When Na4Al3GaP4H4 (space group Cm) is calculated with HSE06 hybrid DFT (remark: doubtful: it includes the strain energy of another functional's geometry), the formation energy referenced to the P63mc phases of NaAlPH and NaGaPH is 0.628 meV/atom.